r2SCAN on HSE06 geometries gives a nearest-neighbor Ti_Al–S_N pair in AlN (charge 0, spin 1, about C3v symmetry, nucleus: S with 3 Al at 2.20 Å and 1 Ti at 2.35 Å, part of the defect, 2.35 Å from the atom with the most spin) a ³³S NQCC of 2.78 MHz and a net unpaired spin inside the atomic Voronoi polyhedron of 0.082 electrons.